Compound	Symmetry	Case	Functional	Remark	Formation energy [eV per atom]
monoclinic Pt₃TaTeSe₇	Pm	2D slab, 1-layer-thick film	HSE06+D3(BJ)	doubtful: it includes the strain energy of another functional's geometry	-0.31